Simulation summary

YAgTe2 [Pmm2] / PBE0 / calculated Eg (direct) 1.901 eV
K2TlCl3 [Immm], +1% biaxial strain in the (100) plane / HSE / calculated Eg (direct) 4.947 eV / E_strained − E_unstrained 0.624 meV per atom / average in-plane stress (σxx + σyy)/2 (tensile > 0) 0.299 GPa
CaO2 [Pna21] / DSH / calculated Eg (direct) 8.269 eV
lead(II) telluride [P6₃/mmc], +2.4% biaxial strain in the (11-20) plane / LC-ωPBE+SOC / calculated Eg (direct) 3.287 eV / E_strained − E_unstrained 9.197 meV per atom / average in-plane stress (σxx + σyy)/2 (tensile > 0) 1.814 GPa [measured: unstrained PbTe (rocksalt, Fm-3m): smallest direct gap = 0.32 eV (300 K, direct)]
PbZr₃Ba₄O₁₂ [Im-3m], +0.8% uniaxial strain along [111] / r2SCANh / calculated Eg (direct) 3.778 eV / E_strained − E_unstrained 0.654 meV per atom / stress along the uniaxial loading direction (positive for tension) 1.752 GPa
GaAl₃In₂As₄P₂ [Cm], at 2 GPa / HSE / calculated Eg (direct) 1.516 eV
MoN2 [P63/mmc], +0.8% uniaxial strain along [1-100] / HLE17 / calculated Eg (direct) 1.069 eV
Ta₂LuLaO₈ [C2] / HSE / calculated Eg (direct) 5.866 eV
SiSb₂Te₄ [R-3m] / rev-vdW-DF2 (remark: doubtful: the gap is so narrow that the bands may be crossed or inverted) / calculated Eg (direct) 0.122 eV
Rb₃BAs₂ [C2/c] / B3PW91 / calculated Eg (direct) 2.897 eV
Ca₅Se₄Te [I4/m], -3% biaxial strain in the (001) plane, other dimensions held / M06 / calculated Eg (direct) 4.090 eV
MgGa4O7 [C2/c], at 6 GPa / HSE / calculated Eg (direct) 4.727 eV
InAl2NP2 [I-4m2], -4.5% uniaxial strain along [001] / HSE / calculated Eg (direct) 1.470 eV
ZnCaLi₂Sb₂ [P-4m2] / HSE / calculated Eg (direct) 1.211 eV
BiSrAsO₆ [P312] / DD-r2SCANH / calculated Eg (direct) 4.420 eV
InGa2AlSb4 [P3m1] / HSE / calculated Eg (direct) 0.565 eV
AlIn₂PSb₂ [Cm] / r2SCAN0 / calculated Eg (direct) 1.826 eV
Al₃Ga₄PAs₆ [R3m], -3% uniaxial strain along [0001] / HSE / calculated Eg (direct) 1.587 eV / E_strained − E_unstrained 9.205 meV per atom / stress along the uniaxial loading direction (positive for tension) -4.343 GPa
Ca₅B₃O₉F [Cm] / DD-RSH-CAM / calculated Eg (direct) 8.446 eV
InHgKBr₆ [P312] / HSE / calculated Eg (direct) 3.313 eV
Pt2SSe [P-4m2], -3% uniaxial strain along [110] / r2SCANh / calculated Eg (direct) 1.206 eV
Hf2N2Se [Immm], on the lattice of Hf2N2S / HSE / calculated Eg (direct) 2.908 eV
GaMgTlI₂Br₄ [C2], on the lattice of TlMgInI2Br4 / HSE / calculated Eg (direct) 2.805 eV
AuS2I [C2221] / rVV10 / calculated Eg (direct) 0.656 eV